Calculated properties

tin iridium selenide (SnIr<sub>2</sub>Se<sub>5</sub>) (space group P2/m, no. 10) was studied in r2SCAN+rVV10, where its atomic volume equals 22 Å3/atom.
Within r2SCAN+rVV10, lithium aluminum iodide (space group I-4, no. 82) is found to have an atomic volume of 38 Å3/atom.